Within LDA, ordered HgS$_{0.25}$Se$_{0.75}$ (Cm, monoclinic) (remark: doubtful) is found to have a ΔE$_{f}$ of -0.23 eV per atom.
Al1 Ga1 In1 P3 (Cm, monoclinic) was studied in LDA (remark: doubtful: it includes the strain energy of another functional's geometry), where its ΔE$_{f}$ equals -0.40 eV per atom.
Within MACE-MPA-0 (machine-learned potential), Hg1 Mg2 O3 (P-3m1, trigonal) is found to have a ΔE$_{f}$ of -1.90 eV per atom.
Within PBE, Cs2 Cu1 F6 Pd1 (Fm-3m, cubic) is found to have a ΔE$_{f}$ of -1.92 eV per atom.
Within SevenNet-l3i5 (machine-learned potential), C3 Si2 Sn3 (P3m1, trigonal) is found to have a ΔE$_{f}$ of 0.27 eV per atom.
Br1 Ge1 I2 Tl1 (Cm, monoclinic) was studied in PBE, where its ΔE$_{f}$ equals -0.67 eV per atom.
Within optB88-vdW, FeCoPtNi (Pmmm) (remark: doubtful: it includes the strain energy of another functional's geometry) is found to have a ΔE$_{f}$ of -0.12 eV per atom.
Ca1 Fe2 O6 Sr1 (P4/mmm, tetragonal) was studied in revPBE (remark: doubtful: it includes the strain energy of another functional's geometry), where its ΔE$_{f}$ equals -2.03 eV per atom.
Within PET-OMat-S (machine-learned potential), In1 Pt1 Y1 (P-62m, hexagonal) is found to have a ΔE$_{f}$ of -1.02 eV per atom.
Within PBE+D3(BJ), BiIn3SeTe5 (Cm) is found to have a ΔE$_{f}$ of -0.24 eV per atom.
Cu2 Mn1 Sn1 Te4 (I-42m, tetragonal) was studied in PBE, where its ΔE$_{f}$ equals -0.14 eV per atom.
Within MACE-MPA-0 (machine-learned potential), C1 La1 N1 (C2/m, monoclinic) is found to have a ΔE$_{f}$ of -0.58 eV per atom.
Within PBE, RhCo2 (P-3m1) is found to have a ΔE$_{f}$ of 0.07 eV per atom.
Within PBEsol, C3 Ge1 Si2 (P6$_{3}$mc, hexagonal) is found to have a ΔE$_{f}$ of -0.05 eV per atom.
Within PBE, fluorite-type PtIn$_{2}$ is found to have a ΔE$_{f}$ of -0.48 eV per atom.
Within SevenNet-l3i5 (machine-learned potential), ordered Ta$_{0.5}$Nb$_{0.5}$N (Pmmn, orthorhombic) is found to have a ΔE$_{f}$ of -0.90 eV per atom.